r2SCAN gives a (110)-oriented Hf₂AlSi₂ surface in #71 a surface energy γ of 1.5 J/m². r2SCAN predicts that RuB in #187 has a mass per unit volume of 9.24 g/cc, a ΔE vs. competing phases of -58 meV per atom, a cohesive energy of 6.60 eV atom⁻¹ and a N(E_F) of 0.25 per eV per atom. r2SCAN gives LiSr4CeCd4As7 in R3m an elastic shear modulus of 32 GPa and an elastic modulus (E) of 80 GPa. r2SCAN gives ScV3B8 in P6/mmm a mass per unit volume of 4.77 g/cc, a ΔE vs. competing phases of 0 meV per atom, a cohesive energy of 6.46 eV atom⁻¹ and a N(E_F) of 0.29 per eV per atom. r2SCAN gives LiBi₂VO₆ in #146 a magnetization M of 0.0 μB per atom. r2SCAN gives Ni4Si in I4/m a mean atomic volume of 10 Å³/atom. r2SCAN+rVV10 gives KMgBr₃ in #62 an elastic shear modulus of 14 GPa and an elastic modulus (E) of 37 GPa. r2SCAN gives NdCrOS2 in C2/m (remark: 4f moments left out; the magnetic order is undecided) a largest local moment of 2.77 Bohr magnetons, a magnetic polarization J of 0.41 T and an energy of the lowest non-ferromagnetic order relative to the ferromagnetic state of 0.0 meV per magnetic atom. r2SCAN predicts that SmBiAl₂Mo₂O₁₂ in #4 has a mass per unit volume of 6.44 g/cc and a ΔE vs. competing phases of 45 meV per atom. r2SCAN+rVV10 gives Nb₃O₅F₄ in #12 a magnetization M of 0.0 μB per atom. HSE06 predicts that HgCd₅O₆ in #12 has a magnetization M of 0.0 μB per atom. r2SCAN+rVV10 gives BeSiTe₂ in #160 a bulk modulus B_0 of 33 GPa.